crystal, space group, functional, result
Mg2NbN3, "C2/c, no. 15", HSE, lattice thermal conductivity in its best direction at 300 K by the Boltzmann equation in HSE06 31.86 W/(m K); rise in the lattice thermal conductivity in HSE06 at 300 K with one isotope of each element 1.21 %
BaHo2O4, Pnma, HSE, lattice thermal conductivity in its best direction at 300 K by the Boltzmann equation in HSE06 9.01 W/(m K)